DFT results

Compound & Symmetry & Functional & Remark & Energy of formation [eV/atom] \\
\hline
Ga$_{4}$N$_{3}$Sb & No. 6 & PET-OMat-S (machine-learned potential) & - & -0.08 \\
Ta$_{5}$Pt & No. 12 & MS-PBEl & - & -0.29 \\
Hf$_{3}$Ru$_{2}$Pt & No. 123 & r²SCAN+rVV10 & - & -0.88 \\
RbNaTeI6 & P312 & PBEsol+D4 & - & -0.96 \\
Ag4Si & Cmmm & hybrid DFT (HSE06) & - & 0.17 \\
ZnNi2V2O8 & Cmce & DFT-PBEsol & - & -1.74 \\
LiYPdSi & No. 216 & MS2 & - & -0.64 \\
MgCd$_{2}$ZnTe$_{4}$ & No. 8 & DFT (r2SCAN) & - & -0.67 \\
TaMo$_{3}$ & No. 225 & rev-vdW-DF2 & - & -0.12 \\
Co$_{7}$In & No. 225 & r²SCAN+rVV10 & - & 0.16 \\
Mg3Zn3S4Te2 & P3m1 & hybrid DFT (HSE06) & doubtful: it includes the strain energy of another functional's geometry & -1.00 \\
Ni$_{5}$GaAs & No. 123 & optB86b-vdW & - & -0.30 \\